First-principles data

[r²SCAN+rVV10] Pa-3 SrN2O6(100) on Pnma Ca2GeO4(010): interfacial work of separation = 1.09 J m-2, shortest distance across the interface = 2.32 Å, interface dipole (ID) = 1.29 eV
[r2SCAN] NbTa/a-HfO2 (remark: a learned potential made the glass; this method failed a lab check: effective work function on HfO₂): metal gate effective work function = 3.721 eV
[r²SCAN+rVV10] F-43m AlSb(110) on P4mm PbTiO3(210): shortest distance across the interface = 1.76 Å, interface dipole (ID) = 0.88 eV
[r²SCAN+rVV10] Ta(110)/LaOCl(001) interface: interface spacing = 2.01 Å
[r2SCAN] Fe_i at the SiO2/Si(001) interface (rough interface model), 0.84×10¹⁴ per cm² (remark: a nearly equal site gives another shift; an idealized interface; this method failed its lab check): segregation energy from bulk Si = 0.09 eV, upward shift of the SiO2 band edges relative to silicon caused by the dopant = -0.03 eV
[r²SCAN+rVV10] YH2(111) [Fm-3m]/TaN(100) [Fm-3m] interface: interfacial work of separation = 2.18 J m-2, shortest distance across the interface = 1.90 Å, contact potential difference (CPD) = -0.14 eV
[r²SCAN with HSE06 band edges] crystalline Ni/a-HfO2, with 4.5 interfacial O atoms per nm² (remark: a learned potential made the glass; doubtful): p-type SBH = 2.565 eV
[r2SCAN] crystalline Ta3Ir/a-Al2O3, with 4.5 interfacial O atoms per nm² (remark: a learned potential made the glass): separated-electrode WF = 4.744 eV, unrelaxed interfacial separation energy per unit area = 2.299 J m-2